DFT results

RPBE ΔSCF on r²SCAN+rVV10 geometries predicts that an S atom (in C4H9S; bonded to C, and to 3 Mo of the surface) of reacted BuSH (split into C4H9S (on Mo) and H (on Mo)) on bare Mo(110) (coverage 0.89 per nm²) (remark: not checked against measurements; other products may be lower) has a core-level S 2p3/2 binding-energy shift (relative to S bonded to H and C in gaseous BuSH, after adding the adsorbate-free surface's work function) of -1.82 eV.
HSE06 ΔSCF on r²SCAN+rVV10 geometries predicts that an S atom (in SH; bonded to H, and to Zr of the surface) of reacted H2S (split into SH (on Zr) and H (on O)) on bare m-ZrO₂(-111) surface (coverage 0.75 per nm²) (remark: not checked against measurements; other products may be lower) has a ΔBE(S 2p3/2) vs. gas-phase H₂S (reference S bonded to 2 H) of -3.57 eV.
r²SCAN ΔSCF on r²SCAN+rVV10 geometries predicts that an S atom (bonded to 2 H, and to Hf of the surface) of intact adsorbed H2S on a-HfO₂ (6.7 OH/nm²) (coverage 0.84 per nm²) (remark: not checked against measurements; one small patch, and a learned potential made the glass) has a ΔBE(S 2p3/2) vs. gas-phase H₂S (reference S bonded to 2 H) of -1.40 eV, an initial-state contribution to the sulfur 2p3/2 chemical shift from sulfur with 2 bonded hydrogen neighbours in H₂S vapour of 0.42 eV and a core-hole screening part of the S 2p3/2 CLS relative to S coordinated to 2 H in an isolated H₂S molecule of -1.82 eV.
PBEsol ΔSCF on r²SCAN+rVV10 geometries gives an S atom (bonded to 3 Ir of the surface) of reacted COS (split into CO (on Ir) and S (on Ir)) on pristine Ir(111) (coverage 0.98 per nm²) (remark: not checked against measurements; other products may be lower) a S 2p3/2 binding energy plus the adsorbate-free surface's work function minus the 2p3/2 binding energy of S bonded to C in gaseous COS of -2.89 eV.
RPBE ΔSCF on r²SCAN+rVV10 geometries gives an S atom (bonded to O and Cl, and to Al of the surface) of intact adsorbed SOCl2 on bare RuAl(110) (coverage 1.00 per nm²) (remark: not checked against measurements; partly dissociated, with a bond stretched by over 18%; at best metastable, as a reacted form is lower) a S 2p3/2 core-level shift relative to S bonded to O and 2 Cl in gas-phase SOCl₂, with the work function of the adsorbate-free surface added of -6.58 eV.